First-principles data

r2SCAN predicts that Ga2 Mg1 Pd4 Y1 (No. 123) has a g(EF) of 0.46 per eV per atom.
r2SCAN+rVV10 gives Sb1 U1 (No. 166) a g(EF) of 0.29 per eV per atom.
r2SCAN gives Ir9 Ti1 V2 (No. 123) a g(EF) of 0.44 per eV per atom.
r2SCAN gives Y2CO (R-3m) a g(EF) of 0.021 per eV per atom.